First-principles data

r²SCAN+rVV10 gives rhombohedral TiNb3Co7Cu (#160) an average DOS within approximately ±0.4 eV of the Fermi level of 1.278 states/eV per atom.

PBEsol predicts that orthorhombic Sc2Te3(100) (#70) (4.1 Å thick film) has an ionisation energy of 4.91 eV.

HSE06 gives Cl_Se in tetragonal MgAl2Se4 (#121) (1/20 substitution) (remark: doubtful: this method may have relaxed the cell to another structure than the given one) an energy of substitution of 1.41 eV.

HSE06 gives tetragonal BeAg2SiSe4 (#82) an effective mass of electrons of 0.17 m_0.

PET-OMat-S (machine-learned potential) predicts that monoclinic Ti3RhCo8 (#10) has a mean atomic volume of 11.8 A^3/atom.

HSE06 predicts that P substituting for N (5-fold site) in Nb4N5 (I4/m) (1 in 20) has an energy of substitution of 2.96 eV.

MGGAC gives Zr_Al in C16 Al2Cu (25% Zr-doped) an average DOS within approximately ±0.4 eV of the Fermi level of 0.436 states/eV per atom.

PBEsol gives Be_Li in monoclinic KLiMgO2 (#12) (1/6 substitution) a calculated max. energy gap near EF of 2.906 eV and a calculated electronic gap between occupied and empty levels of 0.000 eV.

PBEsol predicts that a (001) slab of ordered ScTa0.5Nb0.5Ge (~15 Å thick, outermost Sc replaced by Hf) has a mean nearest-neighbor separation of 2.762 angstrom, a height difference Δz between the highest and lowest atoms of 12.06 angstrom and a distance from a substituent to the closest unsubstituted atom of the slab of 2.760 angstrom.

HSE06 gives trigonal BeZnTe2(11-20) (#156) (4.1 Å thick film) a calculated Eg (direct) of 3.726 eV.

v2-sregTM predicts that tetragonal MoCo3Al2(101) (#123) (5.2 Å thick film) has an average DOS within approximately ±0.2 eV of the Fermi level of 0.735 states/eV per atom.

HSE06 predicts that Cu substituting for Cd in CdZn3S2Se2 (Cm) (1 in 4) has a calculated max. energy gap near EF of 2.202 eV.